Calculated properties

DFT-r2SCAN run on cubic TbGa3 (space group Pm-3m, No. 221) finished: nearest neighbours (Tb–Ga) = 3.00 Å
r²SCAN+rVV10 run on orthorhombic Fr2SiAs2 (space group Ibam, No. 72) finished: nearest neighbours (Si–As) = 2.39 Å, nearest neighbours (Fr–As) = 3.62 Å
DFT-r2SCAN run on Lu2CoGe2 (space group C2/m) finished: nearest neighbours (Co–Ge) = 2.35 Å, nearest neighbours (Lu–Ge) = 2.85 Å
DFT-r2SCAN run on orthorhombic Mn2Sn (space group Pnma, No. 62) finished: nearest neighbours (Mn–Sn) = 2.78 Å
r²SCAN+U run on rhombohedral Ag2NiNpO6 (space group R-3, No. 148) finished: nearest neighbours (Np–O) = 2.02 Å, nearest neighbours (Ni–O) = 2.04 Å, nearest neighbours (Ag–O) = 2.25 Å
DFT-r2SCAN run on hexagonal RbLaO2 (space group P63/mmc, No. 194) finished: nearest neighbours (La–O) = 2.46 Å, nearest neighbours (Rb–O) = 2.99 Å
DFT-r2SCAN run on LaScMg4 (space group F-43m) finished: nearest neighbours (Mg–Mg) = 3.00 Å, nearest neighbours (Sc–Mg) = 3.53 Å, nearest neighbours (La–Mg) = 3.54 Å
r²SCAN+rVV10 run on monoclinic C10H16MnO9S (space group P21, No. 4) finished: nearest neighbours (H–O) = 0.97 Å, nearest neighbours (H–C) = 1.08 Å, nearest neighbours (C–O) = 1.25 Å, nearest neighbours (C–C) = 1.39 Å, nearest neighbours (C–S) = 1.77 Å, nearest neighbours (Mn–O) = 2.14 Å
DFT-r2SCAN run on tetragonal Sc4TiRu5 (space group P4/mmm, No. 123) finished: nearest neighbours (Ti–Ru) = 2.67 Å, nearest neighbours (Sc–Ru) = 2.74 Å
r²SCAN+rVV10 run on triclinic KBiGe2Cl8 (space group P-1, No. 2) finished: nearest neighbours (Ge–Cl) = 2.29 Å, nearest neighbours (Bi–Cl) = 2.69 Å, nearest neighbours (K–Cl) = 3.03 Å
r²SCAN+rVV10 run on monoclinic C12H12Br2N4O3 (space group P21, No. 4) finished: nearest neighbours (C–Br) = 1.86 Å
DFT-r2SCAN run on orthorhombic La2NiS (space group Cmcm, No. 63) finished: nearest neighbours (Ni–Ni) = 2.60 Å, nearest neighbours (La–S) = 2.91 Å